The etch step Cl2(g) → Cl (on the site's neighbour Si) + Cl (on the site's own Si), with the surface's Si-Si parted (the first reaction of Cl2 near the Si-Si back bond of (*Si)(*SiH)2SiH) on Si(110):H (1 H per top Si) (A_cell = 1.25 nm²) was studied in r2SCAN+rVV10 (remark: so low a frequency is only rough), where its lower bound on the imaginary frequency of the transition state equals 130 cm-1.
The reaction O-BCl2* + N2H4 → O-BCl(NHNH2)* + HCl (co-reactant's ligand exchange; following O-H* + BCl3 → O-BCl2* + HCl; the grafted B is bonded to one O of the surface) on (101) face of α-cristobalite (SiO2) bearing 4.9 single silanols (≡Si–OH) per square nanometre (A_cell = 1.63 nm²) was studied in r2SCAN+rVV10 (remark: the saddle covers only part of the step; so low a frequency is only rough), where its lower bound on the imaginary frequency of the transition state equals 136 cm-1.
The etch step (*Ge)GeH3 + *Ge-H → *Ge + *Ge + GeH4(g) (GeH4 leaving, with a neighbour's H; once the site has reacted with 2 H2) on Ge(111):H (1 H per top Ge) (A_cell = 1.25 nm²) was studied in r2SCAN+rVV10 (remark: so low a frequency is only rough), where its lower bound on the imaginary frequency of the transition state equals 94 cm-1.